DFT results

formula	space group	case	theory	remark	result
InGaZnO4	P2/m	interstitial O, Ga and Zn ordered in rows, charge -1, spin 1/2, about Cs symmetry	HSE06	this charge is never the stable one; the state is in doubt	sum of Ga atomic spin populations -0.01 electrons; sum of In atomic spin populations 0.00 electrons; sum of O atomic spin populations 1.02 electrons; sum of Zn atomic spin populations -0.01 electrons
wurtzite gallium nitride	-	N on the Ga site, charge +1, spin 1/2, about C3v symmetry	HSE06	-	sum of Ga atomic spin populations 0.07 electrons; sum of N atomic spin populations 0.93 electrons